Au6Si in R-3m / HSE06 / density of states within about 0.2 eV of the Fermi level 0.229 states/eV per atom
PdCu2Cd2 in R-3m / r2SCAN / density of states within about 0.2 eV of the Fermi level 0.295 states/eV per atom / elastic constant C11 175.9 GPa / elastic constant C12 98.63 GPa / elastic constant C13 85.79 GPa / elastic constant C33 149.7 GPa
CoPtNi2Cu4 in I4mm / PBEsol / density of states within about 0.2 eV of the Fermi level 1.228 states/eV per atom / spin polarisation near the Fermi level -61.55 % / shear modulus (Hill average) 68.33 GPa / Young's modulus (Hill average) 184.3 GPa / elastic constant C11 256.6 GPa / elastic constant C12 179.9 GPa
Ba2ZnMg in Imm2, fixed Ba2ZnAl cell / HSE12s+SOC (remark: doubtful) / density of states within about 0.2 eV of the Fermi level 0.845 states/eV per atom
Ti4AlC2S in P-6m2 / r2SCAN+rVV10 / density of states within about 0.2 eV of the Fermi level 0.269 states/eV per atom
TaWAs2 in Imm2 / BEEF-vdW / density of states within about 0.2 eV of the Fermi level 0.457 states/eV per atom
FeIr8 in I4/mmm, under biaxial strain of +3% in the (001) plane / r2SCAN+rVV10 (remark: doubtful: the average over energy may be far from the value at the Fermi level itself, and can even change the other way) / density of states within about 0.2 eV of the Fermi level 0.921 states/eV per atom
Ag2AuSb4 in C2/m, under biaxial strain of +0.5% in the (001) plane / HSE06 / density of states within about 0.2 eV of the Fermi level 0.421 states/eV per atom